Computed values

According to LDA, AlIn$_{2}$N$_{3}$ [P$\bar{3}$m1, no. 164] (-2.4% biaxial strain in the (0001) plane) has a calculated band gap of 1.25 eV.